Computed values

| Crystal | Case | Functional | Remark | Result |
|---|---|---|---|---|
| hydroxylated (101) face of α-cristobalite SiO2 with 4.9 OH nm⁻² present as single silanols | band of the Si-O stretch of OH bonded to Si (mixed with the motion of the slab's own bonds; the lower in wavenumber of 2 such; one mode per cell) at the reacting site after the step O-H* + SiMe2(NMe2)2 → O-SiMe(NMe2)2* + CH4, supercell cross-section 1.6 nm² | GGA-PBEsol | not checked against measurements; the product may have lower forms; rough, from few k-points | infrared intensity (per cell, summed over both in-plane directions) 220 km/mol |
| Si(110) surface with all other sites capped by H | band of the wag of SiH2 bonded to Cl and Si (one mode per cell) at the reacting site before the step SiH2Cl* → SiH* + HCl(g) (at two bonded surface atoms (Si-SiH2Cl and Si-H)), supercell cross-section 1.3 nm² | r²SCAN+rVV10 | not checked against measurements; this method's intensities are noisy on Si and Ge, and weak ones by twofold or more | infrared intensity (per cell, field normal to the surface) 100 km/mol |
| (0001)-oriented β-Si3N4 with 6.0 NH2 and 6.0 NH surface species per nm² | band of the Si-N stretch of NH2 bonded to Si (mixed with the motion of the slab's own bonds; one mode per cell) at the reacting site before the step N-H* + SiH3(NiPr2) → N-SiH3* + HNiPr2, supercell cross-section 1.5 nm² | r²SCAN+rVV10 | not checked against measurements | infrared intensity (per cell, field normal to the surface) 20 km/mol |
| fully passivated Ge(100)-2×1 with one OH on each dimer atom along one side of the row and one H on each along the other | band of the bend of GeH bonded to three Ge (the lower in wavenumber of 2 such; one mode per cell) at the reacting site after the step O-H* + Hf(NMe2)4 → O-Hf(NMe2)3* + HNMe2, supercell cross-section 1.3 nm² | GGA-PBEsol | not checked against measurements; the product may have lower forms; rough, from few k-points | infrared intensity (per cell, summed over both in-plane directions) 280 km/mol |
| hydroxyl-terminated α-Al2O3(0001) (15.3 μ-OH/nm²) | band of the O-H stretch of hydrogen-bonded OH bonded to two Al (one mode per cell) at the reacting site after the step O-H* + SiCl4 → O-SiCl3* + HCl, supercell cross-section 1.4 nm² | GGA-PBEsol | not checked against measurements; the product may have lower forms | infrared intensity (per cell, field normal to the surface) 140 km/mol |
| hydroxylated m-HfO2(-111) surface (OH coverage: 2.3 nm⁻² terminal, 2.3 nm⁻² bridging) | band of the O-H stretch of OH bonded to Hf (one mode per cell) at the reacting site before the step OH* + EtSH → SEt* + H2O, supercell cross-section 1.3 nm² | rev-vdW-DF2 | not checked against measurements | infrared intensity (per cell, field normal to the surface) 12 km/mol |
| bare Ru(0001) surface | band of the skeletal bend at C bonded to two C and N (mixed with the skeletal bend at CH bonded to two C and Ru; the 2nd highest in wavenumber of 3 such; one mode per cell) at the reacting site after the step aniline → NHPh* + H* (aniline dissociates at a bond to H), supercell cross-section 1.0 nm² | r²SCAN+rVV10 | not checked against measurements; the product may have lower forms | infrared intensity (per cell, field normal to the surface) 0.1 km/mol |